Calculated properties

1. melt-quenched amorphous InGaZnO$_{4}$ (quench rate 270 K/ps), Zn atom (bonded to 4 O; 3.36 Å from the defect) at an O vacancy holding one H (charge -1; as H on metal; the missing O was bonded to 2 In and 1 Ga; nearest metals Zn at 1.7 Å, In at 2.0 Å, In at 2.5 Å, Zn at 3.0 Å and Ga at 3.5 Å): r2SCAN (remark: not checked against measurements; a learned potential made the glass; it may ionize in a larger cell; metals trap two of the electrons, and in HSE06 such forms are almost never as stable as charge +1; without the cell's charged background, about 0.2 eV higher per unit of positive charge; with the core hole its sign may differ) initial-state ΔBE(Zn 1s) vs. the Zn mean in the defect-free film -0.29 eV, ΔE$_{B}$(Zn 1s, initial state) with respect to the same site in the defect-free cell -0.10 eV